We ran LDA on O substituting for F (next to 1 Ga) in MgAg2GaF7 (space group Imma) (1 in 28) and found that its calculated widest band gap in the vicinity of the Fermi level is 1.084 eV and its calculated energy gap between occupied and unoccupied states is 0.026 eV.
When the (100) facet of W-Co-Pt compound W2CoPt (space group I4/mmm) (3.8 Å thick layer) is calculated with BLYP (remark: doubtful: it includes the strain energy of another functional's geometry), the surface energy γ is 1.88 J m-2.
When the (010) facet of yttrium scandium aluminum oxide (Y2ScAlO6) (space group P21/c) (11.1 Å thick layer) is calculated with HSE, the surface energy γ is 1.38 J m-2.
We ran r²SCAN on the Pd-Ag compound Pd3Ag4 (space group Immm) and found that its average volume per atom is 16.2 Å^3/atom.
When Ga substituting for Sn in Sc6PtSn2 (space group P31m) (1 in 12) is calculated with r²SCAN, the lattice constant a is 8.013 Å, the cell parameter along the c axis is 3.632 Å, the mean distance between the dopant and its 9 nearest neighbours is 3.017 Å and the change in average atomic volume is -0.549 %.
We ran HSE on Hf3Pd2NiGaAl2 (010) (space group Amm2) (6.1 Å thick layer) and found that its density of electronic states g(E) within roughly 0.2 eV on either side of the Fermi level is 0.590 states/eV per atom.
When Ag substituting for Cu (next to 8 Al and 2 Ru) in RuIrCu2Al8 (space group P422) (1 in 8) is calculated with GGA-PBEsol, the substitution energy is 0.87 eV.
We ran r2SCAN+D3(BJ) on a free-standing 2D crystal of manganese cobalt oxide (Mn2CoO6) (space group P-31m) (2 monolayers) and found that its E_vac − E_CBM is 7.65 eV.
We ran GGA-PBEsol on a neutral Cu-on-S antisite defect (CuS) (next to 3 Cr and 1 Cu) in breathing pyrochlore CuGaCr4S8 (calculated in a cell of 28 atoms) (remark: not the ground state) and found that its density of electronic states g(E) within roughly 0.4 eV on either side of the Fermi level is 0.251 states/eV per atom, its spin polarisation of the electronic states near the Fermi level is -35.09 %, its cell spin magnetic moment is 23.05 Bohr magnetons and its highest spin moment of any atom is 2.669 Bohr magnetons.
We ran rev-vdW-DF2 on Hf3S4Te2 (space group C2/m) and found that its heat of formation is -1.46 eV atom⁻¹.
When a neutral Ti monovacancy (VTi) (next to 4 Cu, 4 Ti and 4 Zn) in Ti-Cu-Zn compound Ti3CuZn2 (space group P4/mmm) (calculated in a cell of 24 atoms) is calculated with r²SCAN, the average outward relaxation of the first-neighbor shell around the defect is -0.048 Å and the maximum atomic displacement in the host lattice is 0.122 Å.
When the Y-Cr-Co-Al compound Y2Cr2CoAl (space group C2/m) is calculated with PET-OMat-S (machine-learned potential), the average volume per atom is 17.9 Å^3/atom.